{"formula": "MgCdY6Al4", "sg": "P4/mmm", "case": "2/2 SL", "xc": "HSE", "cell volume per atom [A^3/atom]": 24.4}
{"formula": "Co4Ni", "sg": "Immm", "xc": "MACE-MPA-0 (machine-learned potential)", "cell volume per atom [A^3/atom]": 10.9}
{"formula": "PbCu2O3", "sg": "Pmmn", "xc": "r²SCAN", "cell volume per atom [A^3/atom]": 14.5}
{"formula": "Y2PdAg", "sg": "Fm-3m", "xc": "r²SCAN", "cell volume per atom [A^3/atom]": 22.6}
{"formula": "CoRuCuAl2", "sg": "Pmn21", "case": "2/2 SL", "xc": "PET-OMat-S (machine-learned potential)", "cell volume per atom [A^3/atom]": 12.6}
{"formula": "RbScSe2", "sg": "R3m", "xc": "r²SCAN", "cell volume per atom [A^3/atom]": 27.7}
{"formula": "Au4TiCu", "sg": "C2/m", "case": "2 + 2 superlattice", "xc": "SevenNet-l3i5 (machine-learned potential)", "cell volume per atom [A^3/atom]": 16.9}
{"formula": "Sc4SbAsS2", "sg": "R-3m", "case": "1/1 SL", "xc": "PET-OMat-S (machine-learned potential)", "cell volume per atom [A^3/atom]": 20.3}
{"formula": "CVMo", "sg": "P3m1", "case": "1 + 1 superlattice", "xc": "GGA-PBEsol", "cell volume per atom [A^3/atom]": 11.5}
{"formula": "MnCdSe2", "sg": "P-3m1", "case": "3 + 3 superlattice", "xc": "GGA-PBEsol", "remark": "not the ground state", "cell volume per atom [A^3/atom]": 20.3}
{"formula": "MgSiN2", "sg": "Cm", "xc": "GGA-PBEsol", "cell volume per atom [A^3/atom]": 10.7}
{"formula": "LaZnAlGaGe", "sg": "P4mm", "case": "1/1 SL", "xc": "PET-OMat-S (machine-learned potential)", "cell volume per atom [A^3/atom]": 20.4}